DFT results

At the DFT-HSE06 level, LiBaP in P-62m shows a computed band gap of 1.40 eV.
According to PET-OMat-S (machine-learned potential), ErSc in P-6m2 has a bulk modulus of 43 GPa.